At the r2SCAN+SOC level, trigonal LaInSi$_2$ (space group P$\bar{3}$m1, no. 164) (biaxially strained by -1.5% in the (11$\bar{2}$0) plane) shows a cell volume per atom of 23.3 Å³ per atom.
At the PET-OMAD-S (machine-learned potential) level, rhombohedral Sc$_2$S$_3$ (space group R$\bar{3}$c, no. 167) shows a cell volume per atom of 20.6 Å³ per atom.
At the LDA level, L12 Mn3Ge (space group Pm-3m) (+2% biaxial strain in the (001) plane) shows a cell volume per atom of 11.3 Å³ per atom.
According to r2SCAN, cubic Si$_4$GeC$_3$ (space group P$\bar{4}$3m, no. 215) (biaxially strained by +0.8% in the (001) plane) has a cell volume per atom of 12.8 Å³ per atom.